Calculated properties

Ag₃Mg₄In₂AlS₁₀ (space group C2, no. 5) was studied in r2SCAN, where its theoretical density equals 3.59 g/cc, its energy relative to the most stable decomposition products equals 25 meV atom⁻¹ and its E_coh equals 3.72 eV atom⁻¹.
Be₂NiAl₂GeO₈ (space group Pmc2₁, no. 26) was studied in r2SCAN+U, where its theoretical density equals 4.59 g/cc and its energy relative to the most stable decomposition products equals 19 meV atom⁻¹.
Nd₈BiO₄(AsO₄)₇ (space group P1, no. 1) was studied in r2SCAN, where its theoretical density equals 6.11 g/cc and its energy relative to the most stable decomposition products equals 38 meV atom⁻¹.
Be4HfN4 (space group P2/c) was studied in r2SCAN, where its theoretical density equals 5.83 g/cc, its energy relative to the most stable decomposition products equals 134 meV atom⁻¹ and its E_coh equals 5.78 eV atom⁻¹.
Within r2SCAN+rVV10, CaSb₂O₄ (space group P4₂/mbc, no. 135) is found to have a theoretical density of 4.51 g/cc, an energy relative to the most stable decomposition products of 78 meV atom⁻¹ and an E_coh of 4.74 eV atom⁻¹.
AgNiO₂ (space group P2₁/m, no. 11) was studied in r2SCAN, where its theoretical density equals 7.08 g/cc, its energy relative to the most stable decomposition products equals 46 meV atom⁻¹, its E_coh equals 4.06 eV atom⁻¹ and its DOS at the Fermi level equals 0.06 per eV per atom.
Y₂Nb₃N (space group P4/nmm, no. 129) was studied in r2SCAN, where its theoretical density equals 6.82 g/cc, its energy relative to the most stable decomposition products equals 81 meV atom⁻¹, its E_coh equals 5.96 eV atom⁻¹ and its DOS at the Fermi level equals 0.95 per eV per atom.
Within r2SCAN, TiTaC (space group P1̄, no. 2) is found to have a theoretical density of 9.90 g/cc, an E_coh of 7.46 eV atom⁻¹ and a DOS at the Fermi level of 0.497 per eV per atom.
Within r2SCAN, BaCu₂GeSe₂S₂ (space group C2, no. 5) is found to have a theoretical density of 4.72 g/cc, an energy relative to the most stable decomposition products of 50 meV atom⁻¹ and an E_coh of 3.95 eV atom⁻¹.
Zr₈O₂N (space group P3̄m1, no. 164) was studied in r2SCAN, where its theoretical density equals 6.31 g/cc, its energy relative to the most stable decomposition products equals 94 meV atom⁻¹, its E_coh equals 6.48 eV atom⁻¹ and its DOS at the Fermi level equals 0.80 per eV per atom.
Within r2SCAN+rVV10, ScSbSi₂S₆ (space group R3, no. 146) is found to have a theoretical density of 3.10 g/cc, an energy relative to the most stable decomposition products of 108 meV atom⁻¹ and an E_coh of 4.42 eV atom⁻¹.
Within PBEsol, Ta35WN18 (space group Cm) is found to have a theoretical density of 15.93 g/cc, an energy relative to the most stable decomposition products of 15 meV atom⁻¹ and a DOS at the Fermi level of 0.32 per eV per atom.